- PbTiO3 (lead titanate) (P2/c): r2SCAN mean Bader basin volume (Pb) 25.1 Å³, mean Bader basin volume (Ti) 8.4 Å³, mean Bader basin volume (O) 17.2 Å³
- Cr2Rh3 (I4/mmm): r2SCAN magnetic moment 0.00 μB/atom